First-principles data

Compound, Symmetry, Functional, Result
Cu2GeSe2S, Cmc21, HSE06+D3, theoretical least direct gap 1.29 eV; theoretical band gap with spin-orbit coupling 1.25 eV; density 5.46 g/cm³; energy above competing phases 24 meV/atom
InCl3, P63/mmc, DFT-HSE06, theoretical least direct gap 4.34 eV; theoretical band gap with spin-orbit coupling 4.27 eV
Gd2WO6, P212121, DFT-HSE06, theoretical least direct gap 4.95 eV; theoretical band gap with spin-orbit coupling 4.87 eV
Ag2SiS3, P21/c, DFT-HSE06, theoretical least direct gap 2.72 eV; theoretical band gap with spin-orbit coupling 2.51 eV